- Sr3In4Al2 (space group Cm): DFT-r2SCAN net magnetic moment μ 0.00 μ_B/atom
- vanadium oxide (V3O7) (space group C2/c, monoclinic), gap: own, wavelength: 589, thickness: 200: r2SCAN+U with independent particles and r2SCAN+U's gap, at long wavelengths n(0) (IPA) 2.47, static birefringence Δn (IPA) 0.098
- GaSiTe3 (space group P-31m, trigonal): ensemble Monte Carlo (on r2SCAN's valleys corrected by HSE06) (remark: with couplings borrowed from higher states) electron vd (100 kV/cm) 0.51 10⁷ cm/s
- SrC2O2N2 (space group Cc): DFT-r2SCAN mass density 3.33 g/cm3, decomposition energy ΔEd (compound minus competing phases) -5 meV/atom, cohesive energy (E_coh) 5.98 eV/atom
- Sr6CdHf(BO3)6 (space group R-3, rhombohedral): DFT-HSE06 formation enthalpy -2.86 eV/atom
- intermetallic La2Zn5Pb (space group Cmcm, orthorhombic): r2SCAN, with independent particles imaginary refractive index k of the film at 365 nm 2.80, refractive index n of the film at 365 nm 2.10
- Al2GeSe (space group I-42d, tetragonal): r2SCAN+rVV10 calculated bandgap energy 1.47 eV
- BaMn6O12 (space group C2/m): DFT-r2SCAN shear modulus 51 GPa, modulus of elasticity in tension 138 GPa
- Ga2GeTe (space group I-42d, tetragonal), pair: Ge Te: a learned potential, in random cells that it relaxed and DFT didn't chemical ordering energy from an ML potential on its own optimized structures, without DFT reoptimization 59 meV/atom
- scandium hafnium silicide (ScHf5Si4) (space group P4/m, tetragonal), (121) facet: DFT-r2SCAN surface formation energy 1.96 J/m2
- L10 NiCu (space group P4/mmm, tetragonal): DFT-r2SCAN formation enthalpy 0.08 eV/atom
- InGaTeO6 (space group P321): DFT-r2SCAN low-frequency dielectric constant 11.6